Computed values

When the Mo/o-Hf0.5Zr0.5O2/Mo stack in short circuit ((001)-oriented Pca2_1 film, (110)-oriented metal) (8 cation planes thick, ordered alloy, bcc Mo strained to fit the film, abrupt single-domain model, polarization counted from cubic fluorite, polarized from bottom to top, with one O vacancy between cation planes 5 and 6 from the bottom, on a site that is fourfold in the bulk, one per 79 Å², neutral cell, planes counted from the interface that the polarization points away from) is calculated with r2SCAN+rVV10 (remark: not checked against measurements), the defect-induced band shift in cation layer 7 with respect to the Fermi level is 0.01 eV and the defect-induced band shift in cation layer 8 with respect to the Fermi level is 0.01 eV.